Formula & Space group & System & Method & Bulk elastic modulus [GPa] \\
\hline
Ta$_2$Au$_2$C & R-3m, #166 & - & r²SCAN & 202 \\
ordered Ba0.5Sr0.5SeO4 & P-3m1, #164 & on the lattice of BaSrS2O8 & r²SCAN & 78 \\
TaRuFeTl & F-43m, #216 & - & GGA-PBEsol & 228 \\
Rh2Pt7 & Fmmm & on the lattice of Co2Pt7 & r²SCAN & 317 \\
GeSi$_8$C & R3m, #160 & - & PET-MAD-S 1.6 (machine-learned potential) & 97 \\
HfRuGe & P-6m2, #187 & in the unit cell of NbRuGe & HSE06 & 265 \\
Ta4OsFe3 & P4/mmm & - & r²SCAN & 233 \\
ZrNbSi$_2$Sb$_2$ & P4mm, #99 & in the unit cell of ZrNbSi$_2$As$_2$ & GGA-PBEsol & 217 \\
Ti$_4$InN$_2$S & P-6m2, #187 & - & HSE06 & 160 \\
V$_2$Mn$_2$C$_3$ & C2/m, #12 & - & PET-OMat-S (machine-learned potential) & 194 \\
In$_5$N$_2$As$_2$Sb & Cm, #8 & - & PET-MAD-S 1.6 (machine-learned potential) & 72 \\
Sr$_2$TiOsO$_6$ & Fm-3m, #225 & - & GGA-PBEsol & 199 \\
MgTaCo$_2$ & Fm-3m, #225 & - & EAM (force field) & 134 \\
Cd3Se2Te & P-3m1 & - & rev-vdW-DF2 & 59 \\
Al$_2$GeS & I-42d, #122 & - & MACE-MPA-0 (machine-learned potential) & 71 \\
Y$_5$NiTe$_4$ & I4/m, #87 & - & GGA-PBEsol & 63 \\
KYO$_2$ & P6$_3$/mmc, #194 & at p = 10 GPa & r²SCAN & 132 \\
Ru$_3$Ga & Pm-3m, #221 & - & r²SCAN & 262 \\
Hf3TiP4 & P3m1 & - & PET-OMAD-S (machine-learned potential) & 146 \\
HfZrAsP & P-6m2, #187 & - & HSE06 & 143 \\
Sc$_2$PdCu & P4/mmm, #123 & - & r²SCAN & 106 \\
UGe3 & Pm-3m & - & GGA-PBEsol & 125 \\
Ta$_2$Co$_9$Ni & P4/mmm, #123 & - & SevenNet-0 (machine-learned potential) & 207 \\
MgZr$_4$N$_5$ & Immm, #71 & - & r²SCAN & 240 \\